Calculated properties

Within r2SCAN+rVV10 shifted to the HSE06 gap, K3P11 (Pbcn) is found to have a refractive index at 589 nm (along a) of 2.48, a refractive index at 589 nm (along b) of 2.65 and a refractive index at 589 nm (along c) of 2.68.
GaLiGeO4 (R-3) was studied in r2SCAN shifted to the HSE06 gap, where its refractive index at 589 nm (across c) equals 1.69 and its refractive index at 589 nm (along c) equals 1.71.
Na2Cd(PO4)F (Pnma) was studied in r2SCAN shifted to the HSE06 gap, where its refractive index at 589 nm (along a) equals 1.60, its refractive index at 589 nm (along b) equals 1.61 and its refractive index at 589 nm (along c) equals 1.60.
MnCuCs2I6 (I4/mmm) was studied in r2SCAN+U+rVV10 shifted to the HSE06 gap, where its refractive index at 589 nm (across c) equals 1.61 and its refractive index at 589 nm (along c) equals 2.04.
Ni2GeB2O6 (R-3) was studied in r2SCAN+U+rVV10 shifted to the HSE06 gap, where its refractive index at 589 nm (across c) equals 2.08 and its refractive index at 589 nm (along c) equals 2.06.
Within r2SCAN+rVV10 shifted to the HSE06 gap, BiSrRbBr6 (P-31c) is found to have a refractive index at 589 nm (across c) of 1.94 and a refractive index at 589 nm (along c) of 1.93.
C9H9N3O5 (P-1) was studied in r2SCAN+rVV10 shifted to the HSE06 gap, where its refractive index at 589 nm (at 35° from b) equals 1.51, its refractive index at 589 nm (at 43° from c) equals 1.99 and its refractive index at 589 nm (at 47° from c) equals 2.01.
Within r2SCAN shifted to the HSE06 gap, stannite GaZn2CuSe4 (I-42m) is found to have a refractive index at 589 nm (across c) of 2.94 and a refractive index at 589 nm (along c) of 2.86.
Within r2SCAN shifted to the HSE06 gap, FeNa4H6 (P4/mnc) is found to have a refractive index at 589 nm (across c) of 1.76 and a refractive index at 589 nm (along c) of 1.74.
CuK2Br2Cl2 (Cmmm) was studied in r2SCAN+rVV10 shifted to the HSE06 gap, where its refractive index at 589 nm (along a) equals 2.05, its refractive index at 589 nm (along b) equals 1.99 and its refractive index at 589 nm (along c) equals 1.61.
Within r2SCAN shifted to the HSE06 gap, KPO2F2 (Pnma) is found to have a refractive index at 589 nm (along a) of 1.43, a refractive index at 589 nm (along b) of 1.48 and a refractive index at 589 nm (along c) of 1.44.
Within r2SCAN+rVV10 shifted to the HSE06 gap, W2TeSe2S (P3m1) is found to have a refractive index at 589 nm (across c) of 4.62 and a refractive index at 589 nm (along c) of 3.53.